Computed values

| crystal | symmetry | method | result |
|---|---|---|---|
| lanthanum indium silicide La2InSi2 | P4/mbm, No. 127 | r²SCAN | quadrupole coupling size (In) 182 MHz; highest NQR line (In) 30.3 MHz; field gradient Vzz (Si) -3.68 ×10²¹ V/m²; field gradient's asymmetry (Si) 0.32 |
| sodium thorium fluoride Na2ThF6 | P321, No. 150 | r²SCAN | quadrupole coupling size (Th) 108 MHz; highest NQR line (Th) 32.3 MHz |